Calculated properties

Q: What does DFT (r2SCAN) give for F on O's site in amorphous In-Ga-Zn oxide (In:Ga:Zn = 2:3:1) (at an O site originally bonded to Ga at 1.85 Å, Ga at 2.02 Å, In at 2.09 Å, Fermi level at the conduction band minimum, against ½F2 and ½O2) (remark: a learned potential made the glass; not checked against measurements; one site in one model; in a larger cell the conduction band may take its electrons)?
A: The E_f (q = -1) is 1.00 eV.